First-principles data

CsSiTe3 in P-1 by r2SCAN+D3(BJ) => hole eff. mass (directional harmonic avg.) 1.004 m₀
SiGeSe4O12 in P-1 by r2SCAN+D3(BJ) (remark: doubtful) => hole eff. mass (directional harmonic avg.) 3.041 m₀
RuP4 (ruthenium tetraphosphide) in C222_1, no. 20 by OFR2 => hole eff. mass (directional harmonic avg.) 0.398 m₀
In2P2S2Te3Se3 in P1, no. 1 by DFT-PBEsol => hole eff. mass (directional harmonic avg.) 0.703 m₀, shear modulus (VRH average) 9.13 GPa, VRH Young's modulus 23.64 GPa, highest phonon frequency at q = 0 for the cell used in the calculation 514.7 cm-1, enthalpy of mixing ΔH_mix from the P1 end members InPSSe3 and InPSTe3 9.685 meV/atom, ν (Hill average) 0.295
Hf3SSe5 in P3m1 by rVV10 => hole eff. mass (directional harmonic avg.) 0.263 m₀, shear modulus (VRH average) 23.58 GPa, VRH Young's modulus 58.24 GPa, elastic constant C11 116.7 GPa, elastic constant C12 24.50 GPa
Cd3ZnSTe3 in Amm2, no. 38 by TASK => hole eff. mass (directional harmonic avg.) 0.297 m₀
cesium rubidium sodium antimonide Cs3RbNa2Sb2 in P3m1, no. 156 by SG4 (remark: doubtful) => hole eff. mass (directional harmonic avg.) 0.811 m₀
potassium sodium magnesium arsenide KNaMg2As2 in P4mm, no. 99 by DFT-PBEsol (remark: doubtful) => hole eff. mass (directional harmonic avg.) 0.298 m₀
Ca4H5F3 in P-43m, no. 215 by DFT (LDA) => hole eff. mass (directional harmonic avg.) 1.217 m₀, shear modulus (VRH average) 40.54 GPa, VRH Young's modulus 101.3 GPa, highest phonon frequency at q = 0 for the cell used in the calculation 1049 cm-1, enthalpy of mixing ΔH_mix from the Fm-3m end members CaF2 and CaH2 2.850 meV/atom, ν (Hill average) 0.250
Rb2Li2CaZnSe4 in C222, no. 21 by DFT-PBEsol => hole eff. mass (directional harmonic avg.) 0.921 m₀, shear modulus (VRH average) 10.10 GPa, VRH Young's modulus 26.11 GPa, ν (Hill average) 0.292, longitudinal sound velocity v_l (polycrystalline) 3.025 km/s
ScVO4 in Cmcm by DFT-HSE06 (remark: doubtful) => hole eff. mass (directional harmonic avg.) 2.321 m₀
Zn5S2Se2Te in R3m, no. 160 by DFT-PBEsol (remark: doubtful: the gap is so narrow that the bands may be inverted) => hole eff. mass (directional harmonic avg.) 0.248 m₀
Pb5SnSe3Te3 in P3m1, no. 156 by revTPSS (remark: doubtful) => hole eff. mass (directional harmonic avg.) 0.115 m₀
Sr4SnGeO8 in C2/m, no. 12 by DFT (LDA) (remark: doubtful) => hole eff. mass (directional harmonic avg.) 1.372 m₀
MgCd2S2Se in I-4m2, no. 119 by WC => hole eff. mass (directional harmonic avg.) 0.374 m₀
beryllium zinc mercury telluride BeZnHgTe3 in Cc, no. 9 by SCAN+rVV10 => hole eff. mass (directional harmonic avg.) 0.241 m₀
La4Se3S3 in Pmc2_1, no. 26 by HISS => hole eff. mass (directional harmonic avg.) 0.606 m₀, shear modulus (VRH average) 31.70 GPa, VRH Young's modulus 82.13 GPa, highest phonon frequency at q = 0 for the cell used in the calculation 289.9 cm-1, ν (Hill average) 0.295, longitudinal sound velocity v_l (polycrystalline) 4.441 km/s
Cs2SbOCl5 in I4mm, no. 107 by DFT-r2SCAN (remark: doubtful) => hole eff. mass (directional harmonic avg.) 8.177 m₀
Fr2NaGaCl3F3 in Fmm2, no. 42 by DFT-PBEsol => hole eff. mass (directional harmonic avg.) 1.215 m₀, highest phonon frequency at q = 0 for the cell used in the calculation 505.0 cm-1
Rb2KTlCl4 in P2/m by revTPSS (remark: doubtful) => hole eff. mass (directional harmonic avg.) 1.922 m₀
magnesium cadmium oxide Mg4CdO5 in C2/m, no. 12 by DFT-r2SCAN (remark: doubtful) => hole eff. mass (directional harmonic avg.) 2.040 m₀
zinc cadmium aluminum selenide ZnCd2Al2Se6 in P1, no. 1 by v2-sregTM => hole eff. mass (directional harmonic avg.) 1.203 m₀
CsAlC2S2O4 in P-1, no. 2 by DFT-PBEsol => hole eff. mass (directional harmonic avg.) 1.623 m₀, highest phonon frequency at q = 0 for the cell used in the calculation 1457 cm-1
sodium lithium strontium oxide Na3LiSr2O4 in Cm, no. 8 by DFT-r2SCAN (remark: doubtful) => hole eff. mass (directional harmonic avg.) 1.779 m₀